substitutional Mo on the Ir site at the Σ3 (111)[11̄0] symmetric tilt grain boundary of CsCl-type IrAl, one solute per 0.62 nm² of boundary area
functional: RPBE
remark: not checked against measurements
segregation energy from a substitutional site in bulk IrAl (negative if bound) (most stable site): 0.89 eV